First-principles data

r²SCAN gives monoclinic BaLa$_{2}$BeO$_{5}$ (space group P2$_{1}$/c, no. 14) (remark: without LO-TO splitting) a highest-frequency Γ mode without LO–TO splitting of 770 cm^-1. r²SCAN+U predicts that tetragonal Mg$_{6}$NiMnO$_{8}$ (space group P4/mmm, no. 123) (remark: without LO-TO splitting) has a highest-frequency Γ mode without LO–TO splitting of 626 cm^-1. r²SCAN+rVV10 predicts that SnCO3 (space group Pnma) (remark: has imaginary modes; without LO-TO splitting) has a highest-frequency Γ mode without LO–TO splitting of 1499 cm^-1. r²SCAN gives Hf2ZrGeO8 (space group I-42m) (remark: without LO-TO splitting) a highest-frequency Γ mode without LO–TO splitting of 768 cm^-1. r²SCAN+U predicts that LiMnPO4 (space group Cmcm) (remark: without LO-TO splitting) has a highest-frequency Γ mode without LO–TO splitting of 1118 cm^-1. r²SCAN+rVV10 gives trigonal PtP$_{2}$O$_{6}$F$_{2}$ (space group P$\bar{3}$, no. 147) (remark: without LO-TO splitting) a highest-frequency Γ mode without LO–TO splitting of 1127 cm^-1. r²SCAN+rVV10 predicts that cubic caesium hexachlorogermanate (Cs$_{2}$GeCl$_{6}$) (space group Fm$\bar{3}$m, no. 225) (remark: without LO-TO splitting) has a highest-frequency Γ mode without LO–TO splitting of 302 cm^-1. r²SCAN gives monoclinic HfTaO$_{3}$N (space group P2$_{1}$, no. 4) (remark: without LO-TO splitting) a highest-frequency Γ mode without LO–TO splitting of 813 cm^-1.